Calculated properties

Calculations on the (0 1 0) surface of Mo1 Pt1 Ti3 in #63 (7.9 Å thick film) with EAM (force field) yield a surface energy of 1.51 J m⁻².
With HSE06, we obtain for neutral antisite silver on the copper sublattice in Ag8 Cu1 In3 in #156 (relative to the pure elements, supercell of 48 atoms) (remark: doubtful: it includes the strain energy of another functional's geometry) a formation energy of -0.36 eV.
Calculations on the (10-10) surface of Cu1 In1 Sc1 in #189 (19.0 Å thick film) with vdW-DF2 yield a computed energy band gap of 0.00 eV.
Calculations on the (11-20) surface of Ni4 Pd3 in #160 (6.6 Å thick film) with r2SCAN yield an electronic density of states near the Fermi level (within about 0.2 eV) of 0.817 states/eV per atom, a spin polarization ratio near the Fermi energy of -62.70 % and a largest atomic spin magnetic moment of 1.242 μ_B.